First-principles data

reactant complex (RC) for AlF₃ + CH₃C(O)OH → Al(CH₃C(O)O)F₂ + HF (protolysis, gas phase), total electron spin 0 by PBE0-D3(BJ)//ωB97X-D3(BJ) (remark: not checked against measurements) → enthalpy at 298 K relative to the separated reactants -175.6 kJ/mol
amorphous mixed oxide of indium, gallium and zinc in the atomic proportions 1:4:1, Ga atom (bonded to 5 O; 2.87 Å from the defect) at an O vacancy holding two H (charge 0; as two H on metals; the missing O was bonded to 1 In, 1 Ga and 1 Zn; nearest metals Zn at 2.1 Å, Ga at 2.2 Å, In at 2.6 Å, Ga at 2.8 Å and Zn at 3.1 Å) by LAK on r²SCAN geometries (remark: such values missed their lab check; a learned potential made the glass) → quadrupole coupling C_Q of ⁷¹Ga 23.4 MHz
Si(110) (rest of the surface covered with H), reaction Ga(CH3)2* + H* → GaCH3* + CH4(g) (elimination from an adsorbed fragment; the group's CH3 leaves with the other site's H) at two bonded surface atoms (Ge-Ga(CH3)2 and Ge-H), simulation cell of area 1.25 nm² by RPBE//r²SCAN+rVV10 (remark: not checked against measurements) → activation barrier 1.75 eV, reverse barrier (from the adsorbed products) 1.43 eV
bare Ru(0001), band of the antisymmetric C-H stretch of CH3 bonded to Si (2 modes per cell) at the reacting site before the step SiMe3* → SiMe2* + Me* (earlier: SiMe3(NMe2) dissociates at its bond to NMe2), 1.0 nm² cell by DFT-PBEsol → mean length of the stretching bonds 1.103 Å
m-Hf₀.₅Zr₀.₅O₂ (011) slab in vacuum (P21/c, 8 cation layers), Hf/Zr in alternate layers, double-sided adsorption, 3 HF per side, cell area 38 Å² by r²SCAN+rVV10 (remark: not checked against measurements; sensitive to the arrangement of H) → spacing between cation layers 1 and 2 (counted from the face with the higher vacuum level) 1.606 Å, spacing between cation layers 2 and 3 (counted from the face with the higher vacuum level) 2.110 Å, spacing between cation layers 3 and 4 (counted from the face with the higher vacuum level) 1.582 Å, spacing between cation layers 4 and 5 (counted from the face with the higher vacuum level) 2.125 Å, spacing between cation layers 5 and 6 (counted from the face with the higher vacuum level) 1.582 Å, spacing between cation layers 6 and 7 (counted from the face with the higher vacuum level) 2.107 Å
Sb_3 on ML 1T-PtSe₂, lowest-energy structure found, unreacted with the surface by rev-vdW-DF2 (remark: the same calculation in r2SCAN+rVV10 missed its lab check) → binding energy per atom against free atoms (positive if bound) 2.25 eV
tetragonal Nb₄N₃ (I4/mmm, no. 139), Y_Nb, lowest-energy inequivalent site by optB86b-vdW on r²SCAN geometries (remark: not checked against measurements) → solution energy (against bulk Y and bulk Nb) -0.46 eV
V_O + 2 H near the a-HfO₂/a-SiO₂ interface, a-HfO₂ side of interface 1, d = 1.2 Å by DFT (r2SCAN) (remark: one site in one model; shallow levels aren't counted; the passivant doesn't stay bonded at the defect) → stable charge with the Fermi level at the VBM of amorphous HfO2 4 e, stable charge with the Fermi level at the CBM of amorphous HfO2 0.00 e
α-cristobalite SiO2(101) with 4.9 single silanols per nm², band of the antisymmetric C-H stretch of CH3 bonded to N (the higher in wavenumber of 2 such; 5 modes per cell) at the reacting site after the step O-H* + Mo(NMe2)4 → O-Mo(NMe2)3* + HNMe2, 1.6 nm² cell by DFT-PBEsol (remark: the product may have lower forms) → mean length of the stretching bonds 1.102 Å
the product complex of the gas-phase ligand exchange Ni(acac)2 + Al(CH3)2Cl → Ni(acac)Cl + Al(acac)(CH3)2, triplet; acac: acetylacetonate by PBE0-D3(BJ)//ωB97X-D3(BJ) (remark: not checked against measurements; a ground state's spin is unsure) → enthalpy at 298 K relative to the separated reactants -137.1 kJ/mol
the aqueous cleavage of the Si-N bond of Si(NH2)2(OH)-NHSiH3 (a cluster model of silicon nitride) by water, 1 further explicit water, in pure water, associative path by ωB97M-V/SMD//B3LYP-D4 (remark: this method missed its lab check) → electronic energy of the third intermediate relative to the separated reactants (adduct) -25.6 kJ/mol, electronic energy of the fourth transition state relative to the separated reactants (Si-N breaks) -20.7 kJ/mol, electronic energy of the product complex relative to the separated reactants -91.7 kJ/mol
cubic Ni₃Si (Pm-3m, no. 221), Nb dissolved, chemical potentials bounded by the elemental phases or spontaneous vacancy formation, competing compounds not considered by RPBE on r²SCAN geometries (remark: not checked against measurements; a lower, disordered structure isn't counted; this route is in doubt) → equilibrium activation energy of diffusion as an interstitial, from its most stable site (Ni-rich) 6.08 eV, equilibrium activation energy of diffusion as an interstitial, from its most stable site (Si-rich) 4.85 eV